At the r2SCAN+rVV10 shifted to the HSE06 gap level, RbAc2PaS6 [R3] shows a long-wavelength limit of the optical refractive index n_∞ of 2.19, an optical dielectric constant of 4.78, a 589 nm refractive index of 2.29, a long-wavelength birefringence of 0.018, a birefringence Δn at 589 nm of 0.018 and a reciprocal dispersive power of 14. At the DFT (r2SCAN) level, ZnSO4 [I-4] shows a bandgap pressure coefficient α_P of 16.3 meV/GPa, a calculated dE_g/d ln V of -0.29 eV, a calculated dE_g^dir/d ln V of -1.83 eV and a hydrostatic bulk modulus of 17.6 GPa. At the r2SCAN shifted to the HSE06 gap level, ScCmGe2O7 [C2] shows a long-wavelength limit of the optical refractive index n_∞ of 1.84, an optical dielectric constant of 3.38, a 589 nm refractive index of 1.86, a long-wavelength birefringence of 0.051, a birefringence Δn at 589 nm of 0.054 and a reciprocal dispersive power of 49. According to DFT (r2SCAN), Chevrel phase NpMo6Se8 [R-3] has a DOS at the Fermi level of 0.55 per eV per atom.